First-principles data

tetragonal strontium titanate (space group I4/mcm), partner: Ag(001) / r²SCAN+rVV10 / W_ad on Ag(001) (r²SCAN+rVV10) 1.07 J/m²
Mg2Zn3Si2O8(O2) (space group C2221), partner: Ag(001), face: (0 1 0) / r²SCAN+rVV10 (remark: relaxed again to a b axis 6% shorter than its try's) / W_ad on Ag(001) (r²SCAN+rVV10) 1.09 J/m²
LiCuMg3S4 (space group R3m), partner: Ag(001) / r²SCAN+rVV10 / W_ad on Ag(001) (r²SCAN+rVV10) 0.80 J/m² / wetting ratio W_ad/2γ with Ag(001) (r²SCAN+rVV10) 0.31
Mg3S4 (space group P-3m1), partner: Ag(001) / r²SCAN+rVV10 / W_ad on Ag(001) (r²SCAN+rVV10) 0.79 J/m² / wetting ratio W_ad/2γ with Ag(001) (r²SCAN+rVV10) 0.31 / γ_int with Ag(001) (r²SCAN+rVV10) 1.04 J/m²